[SevenNet-l3i5 (machine-learned potential)] intermetallic TaWCr2 in #123, neutral chromium vacancy, 32-atom simulation cell, with respect to the elemental phases: E_f = 1.5 eV
[N12] YRhPdIn in F-43m, neutral In-on-Rh antisite, 32-atom cell, from the pure elements (remark: doubtful: it includes the strain energy of another functional's geometry): E_f = 0.9 eV
[r²SCAN+rVV10] ordered Rb1.5K0.5CuP in #6, neutral phosphorus vacancy (8-fold site), 32-atom simulation cell, with respect to the elemental phases (remark: doubtful: it includes the strain energy of another functional's geometry): E_f = 3.9 eV
[HSE] CsNi2F6 in I41/amd, neutral F vacancy, 36-atom cell, from the pure elements (remark: doubtful: it includes the strain energy of another functional's geometry): E_f = 1.4 eV
[DFT-LDA] CaYSe2F in #129, neutral selenium vacancy (next to 1 Y), 30-atom simulation cell, with respect to the elemental phases (remark: doubtful: it includes the strain energy of another functional's geometry): E_f = 2.2 eV
[HSE] RbAmCO5 in P63/mmc, neutral O vacancy (3-fold site), 48-atom cell, from the pure elements (remark: doubtful: it includes the strain energy of another functional's geometry): E_f = 4.6 eV
[HSE] Sc4Pd2AgIn in R-3m, neutral Sc vacancy (8-fold site), 32-atom cell, from the pure elements (remark: doubtful: it includes the strain energy of another functional's geometry): E_f = 2.0 eV
[GGA-PBEsol] ordered CdS0.125Se0.125Te0.75 in #160, neutral cadmium self-interstitial, 48-atom simulation cell, with respect to the elemental phases: E_f = 1.5 eV